Computed values

WCo4GeB2 (space group I4/mcm) was studied in DFT (r2SCAN), where its E_form equals 0.01 eV/atom.
Within DFT (r2SCAN), TiMoCoSi₂ (titanium molybdenum cobalt silicide) (space group Imm2) is found to have an E_form of -0.58 eV/atom.
Within r2SCAN+rVV10, YAlI₆ (yttrium aluminum iodide) (space group P1̄) is found to have an E_form of -1.15 eV/atom.
pyrochlore O₇Ti₂Tm₂ was studied in hybrid DFT (HSE06), where its E_form equals -3.52 eV/atom.